Computed values

Formula  Space group  System  Theory  Remark  Result
beta-Si3N4  P63/m  P on Si's site next to interstitial H, net spin 0 μB at charge +2 and 1 μB at charge +1, in a metastable form at charge +1  r²SCAN  one charge is never the lowest (negative U); the pair isn't bound at some charges; such energies were too low in their lab check  vertical photoionisation energy for electron release from charge state +1 3.41 eV; E_em^vert (h⁺ capture, initial q = +1) 1.58 eV
m-hafnium oxide  -  Mo_i, net spin 0 μB at charge 0 and 1 μB at charge -1, in a metastable form at charge 0  r²SCAN  a lower electronic state was found; such energies were too low in their lab check  vertical photoionisation energy for electron release from charge state -1 1.63 eV
beta-gallium oxide  -  C_i, net spin 1 μB at charge +3 and 0 μB at charge +2, in a metastable form at charge +3  r²SCAN  one charge is never the lowest (negative U); the host also self-traps holes; such energies were too low in their lab check  vertical photoionization energy for hole emission from charge state +3 2.27 eV
IGZO  #10  nearest-neighbor Va_O–Va_In pair, with its cations ordered, on the In site with 6 O neighbours at a mean 2.19 Å and the O site with 3 In + 1 Zn neighbours at a mean 2.12 Å, net spin 1 μB at charge +2 and 2 μB at charge +1, in a metastable form at charge +1  HISS  one charge is never the lowest (negative U); such values missed their lab check  vertical photoionisation energy for electron release from charge state +1 1.54 eV; E_em^vert (h⁺ capture, initial q = +1) 2.50 eV
4H-SiC  P63mc  interstitial Si, net spin 1 μB at charge -1 and 0 μB at charge -2  HSE  one charge is never the lowest (negative U); such energies were too low in their lab check  vertical photoionisation energy for electron release from charge state -2 0.74 eV; E_em^vert (h⁺ capture, initial q = -2) 2.40 eV